First-principles data

At the LAK on r²SCAN geometries level, an O atom (bonded to 3 Ga; 3.06 Å from the defect) at an O vacancy with one H 2.8 Å away (charge -1; as H on metal; the missing O was bonded to 2 Ga and 1 Zn; the metals nearest to the vacant site are Ga at 1.5 Å, Zn at 1.9 Å, Ga at 2.1 Å, Zn at 3.3 Å and Ga at 3.4 Å) in amorphous Ga-Zn oxide (Ga:Zn = 1:1) (remark: such values missed their lab check; a learned potential made the glass; metals trap two of the electrons; the sign means little, as η is near 1) shows an electric quadrupole coupling constant C_Q of the O-17 nucleus of -4.57 MHz. At the HSE06 on r²SCAN geometries level, an O atom (bonded to 1 In and 3 Zn; 3.68 Å from the defect) at an O vacancy holding two H (charge 0; as two H on metals; the missing O was bonded to 1 In and 3 Zn; nearest metals Zn at 1.9 Å, Zn at 2.0 Å, In at 2.1 Å, Zn at 2.7 Å and Zn at 2.9 Å) in non-crystalline In-Zn oxide of metal composition In:Zn = 1:2 (remark: such values missed their lab check; a learned potential made the glass; the sign means little, as η is near 1) shows an electric quadrupole coupling constant C_Q of the O-17 nucleus of 2.93 MHz. According to LAK on r²SCAN geometries, an O atom (bonded to 2 In and 1 Ga; 3.40 Å from the defect) at an O vacancy (charge +2; the missing O was bonded to 2 In, 1 Ga and 1 Zn; nearest metals In at 2.1 Å, Ga at 2.2 Å, In at 2.3 Å, Zn at 2.6 Å and In at 3.2 Å) in amorphous In-Ga-Zn oxide (In:Ga:Zn = 2:3:1) (remark: such values missed their lab check; a learned potential made the glass) has an electric quadrupole coupling constant C_Q of the O-17 nucleus of 5.13 MHz. According to DFT-r2SCAN, an O atom (bonded to 3 In and 1 Ga; to 3 In, 1 Ga and 1 Zn without the defect; 3.21 Å from the defect) at interstitial H (charge -1; as a hydroxyl; nearest metals In at 2.4 Å, Ga at 2.5 Å, In at 2.8 Å, In at 2.8 Å and In at 3.2 Å) in amorphous InGaZnO_x (In/Ga/Zn molar ratio 2/1/1) (remark: such values missed their lab check; a learned potential made the glass; it may ionize in a larger cell; metals trap two of the electrons, and in HSE06 such forms are almost never as stable as charge +1; includes a lasting rearrangement of the glass) has an electric quadrupole coupling constant C_Q of the O-17 nucleus of 2.44 MHz and a ηQ of 0.50. According to DFT-r2SCAN, an O atom (bonded to 2 In and 1 Ga; to 3 In and 1 Ga without the defect; 3.39 Å from the defect) at an O vacancy with one H 4.0 Å away (charge -1; as H on metal; the missing O was bonded to 4 In; the metals nearest to the vacant site are In at 1.7 Å, In at 1.9 Å, In at 2.0 Å, Zn at 3.7 Å and Ga at 3.8 Å) in amorphous InGaZnO_x (In/Ga/Zn molar ratio 4/1/1) (remark: such values missed their lab check; a learned potential made the glass; metals trap two of the electrons, and in HSE06 such forms are almost never as stable as charge +1; the sign means little, as η is near 1) has an electric quadrupole coupling constant C_Q of the O-17 nucleus of -3.72 MHz and a ηQ of 0.97. At the LAK on r²SCAN geometries level, an O atom (bonded to 1 In and 2 Ga; 2.61 Å from the defect) at interstitial H (charge +1; as a hydroxyl; nearest metals In at 2.4 Å, Zn at 2.6 Å, In at 2.6 Å, In at 2.9 Å and Ga at 3.0 Å) in amorphous In-Ga-Zn oxide (In:Ga:Zn = 3:1:1) (remark: such values missed their lab check; a learned potential made the glass) shows an electric quadrupole coupling constant C_Q of the O-17 nucleus of 4.67 MHz. At the HSE06 on r²SCAN geometries level, an O atom (bonded to 2 Ga and 1 Zn; 2.85 Å from the defect) at interstitial H (charge -1; as a hydroxyl; nearest metals Zn at 2.4 Å, Ga at 2.4 Å, Zn at 2.5 Å, Zn at 2.6 Å and Ga at 2.6 Å) in amorphous In-Ga-Zn oxide (In:Ga:Zn = 1:3:6) (remark: such values missed their lab check; a learned potential made the glass; metals trap two of the electrons, and in HSE06 such forms are almost never as stable as charge +1; includes a lasting rearrangement of the glass; the sign means little, as η is near 1) shows an electric quadrupole coupling constant C_Q of the O-17 nucleus of -4.61 MHz. At the HSE06 on r²SCAN geometries level, an O atom (bonded to 2 In and 2 Zn; 2.83 Å from the defect) at an O vacancy holding two H (charge 0; as two H on metals; the missing O was bonded to 4 In; nearest metals In at 2.1 Å, In at 2.3 Å, In at 2.4 Å, In at 2.8 Å and Zn at 3.7 Å) in non-crystalline In-Zn oxide of metal composition In:Zn = 2:1 (remark: such values missed their lab check; a learned potential made the glass) shows an electric quadrupole coupling constant C_Q of the O-17 nucleus of 4.27 MHz.